Simulation summary

LAK run on O interstitial in a stack of monoclinic HfO2(010) between two TiN(001) electrodes with 3.7 more O per nm², 1.7 Å from the electrode's outer plane at interface 1, 9.4×10¹³ per cm² (remark: one site in one model; not checked against measurements) finished: formation energy at the electrode's Fermi level (against O2 molecules) = -2.27 eV
LAK run on Hf-site La in O-enriched Mo(110)/m-HfO2(010)/Mo(110) (+5.6 O/nm²), 8.0 Å from the electrode's outer plane at interface 1, in the monoclinic HfO2, at a site bonded to 7 O, 9.4×10¹³ per cm² (remark: one site in one model; not checked against measurements) finished: formation energy at the electrode's Fermi level (against double hcp La and hcp Hf) = 1.63 eV
HSE06 run on H interstitial in an W(110)/amorphous HfO2/W(110) stack, 1.6 Å from the electrode's outer plane at interface 1, 8.8×10¹³ per cm² (remark: one site in one model; not checked against measurements) finished: formation energy at the electrode's Fermi level (against H2 molecules) = -0.79 eV
PBEsol run on an O vacancy in a stack of amorphous SiO2 between TiN(001) electrodes with 1.7 more O per nm², 2.0 Å from the electrode's outer plane at interface 1, at a site bonded to 2 Si + 1 Ti, 8.6×10¹³ per cm² (remark: one site in one model; not checked against measurements) finished: formation energy at the electrode's Fermi level (against O2 molecules) = 5.18 eV, scavenging energy to move this site's O into the electrode (negative if favourable) (on an inner site of the electrode's N, which is pushed towards the interface or into it) = 3.83 eV, scavenging energy to move this site's O into the electrode (negative if favourable) (in a vacancy of N that the electrode already has) = 0.73 eV, energy to move this site's O to the nearer interface (negative if favourable) = 1.46 eV
HSE06 run on substitutional F on the O site in the Pt(111)/m-HfO2(010)/Pt(111) metal–insulator–metal stack, 9.7 Å from the electrode's outer plane at interface 1, in the monoclinic HfO2, at a site bonded to 3 Hf, 9.4×10¹³ per cm² (remark: one site in one model; run without spin; not checked against measurements) finished: formation energy at the electrode's Fermi level (against F2 molecules and O2 molecules) = -0.51 eV
HSE06 run on Ti_Zr substitutional defect in the TiN(001)/m-ZrO2(010)/TiN(001) heterostructure with 5.5 O/nm² in excess, 10.7 Å from the electrode's outer plane at interface 1, in the monoclinic ZrO2, at a site bonded to 7 O, 9.2×10¹³ per cm² (remark: one site in one model; a hybrid's energy for a metal is a doubtful reference; not checked against measurements) finished: formation energy at the electrode's Fermi level (against hcp Ti and hcp Zr) = 1.72 eV
LAK run on V_O in a monoclinic-HfO2(001) stack between TaN(001) electrodes, 8.9 Å from the electrode's outer plane at interface 2, in the monoclinic HfO2, at a site bonded to 3 Hf, 7.5×10¹³ per cm² (remark: one site in one model; not checked against measurements) finished: formation energy at the electrode's Fermi level (against O2 molecules) = 6.67 eV, scavenging energy to move this site's O into the electrode (negative if favourable) (between the electrode's inner atoms) = 4.53 eV, scavenging energy to move this site's O into the electrode (negative if favourable) (in a vacancy of N that the electrode already has) = 4.48 eV, energy to move this site's O to the nearer interface (negative if favourable) = 0.85 eV
PBEsol run on Ta-for-Al substitution in the TaN(001)/a-Al2O3/TaN(001) stack (excess O: 4.8 nm⁻²), 2.4 Å from the electrode's outer plane at interface 1, at a site bonded to 4 O, 8.0×10¹³ per cm² (remark: one site in one model; includes a wider rearrangement of the stack; not checked against measurements) finished: formation energy at the electrode's Fermi level (against bcc Ta and fcc Al) = 0.95 eV
HSE06 run on V_O in an Ru(0001)/a-SiO2/Ru(0001) stack with 1.1 extra O atoms per nm², 3.8 Å from the electrode's outer plane at interface 1, in the amorphous SiO2, at a site bonded to 2 Si, 10.5×10¹³ per cm² (remark: one site in one model; run without spin; not checked against measurements) finished: formation energy at the electrode's Fermi level (against O2 molecules) = 5.63 eV, scavenging energy to move this site's O into the electrode (negative if favourable) (between the electrode's inner atoms) = 6.79 eV, energy to move this site's O to the nearer interface (negative if favourable) = 2.49 eV
PBEsol run on interstitial boron in an m-HfO2(001) stack contacted on both sides by Ti3AlC(001) electrodes, in the electrode's outer plane at interface 1, 7.5×10¹³ per cm² (remark: one site in one model; not checked against measurements) finished: formation energy at the electrode's Fermi level (against α-rhombohedral B) = -0.95 eV
HSE06 run on V_O in an Mo(110)/a-SiO2/Mo(110) stack with 1.8 extra O atoms per nm², 3.6 Å from the electrode's outer plane at interface 2, in the amorphous SiO2, at a site bonded to 2 Si, 8.9×10¹³ per cm² (remark: one site in one model; includes a wider rearrangement of the stack; not checked against measurements) finished: formation energy at the electrode's Fermi level (against O2 molecules) = 5.14 eV, scavenging energy to move this site's O into the electrode (negative if favourable) (between the electrode's inner atoms) = 4.53 eV
r2SCAN run on interstitial H in a stack of orthorhombic Hf0.5Zr0.5O2 between TiN(111) electrodes, 1.8 Å from the electrode's outer plane at interface 1, 6.3×10¹³ per cm² (remark: one site in one model; not checked against measurements) finished: formation energy at the electrode's Fermi level (against H2 molecules) = -0.87 eV
LAK run on W vacancy in a stack of orthorhombic Hf0.5Zr0.5O2 between W(001) electrodes with 6.0 more O per nm², in the electrode's outer plane at interface 1, at a site bonded to 2 O + 6 W, 7.5×10¹³ per cm² (remark: one site in one model; includes another atom's leaving its site; includes a wider rearrangement of the stack; far spins add noise; not checked against measurements) finished: formation energy at the electrode's Fermi level (against bcc W) = 0.76 eV
LAK run on H on O's site in a stack of amorphous Al2O3 between Ru(0001) electrodes, 1.1 Å from the electrode's outer plane at interface 1, at a site bonded to 2 Al + 1 Ru, 10.5×10¹³ per cm² (remark: one site in one model; the defect moves or rebonds away from this site; not checked against measurements) finished: formation energy at the electrode's Fermi level (against H2 molecules and O2 molecules) = 3.48 eV
LAK run on F_O in a stack of (001)-oriented m-HfO2 between (001)-oriented TaC electrodes, 8.9 Å from the electrode's outer plane at interface 1, in the monoclinic HfO2, at a site bonded to 3 Hf, 7.5×10¹³ per cm² (remark: one site in one model; not checked against measurements) finished: formation energy at the electrode's Fermi level (against F2 molecules and O2 molecules) = 1.18 eV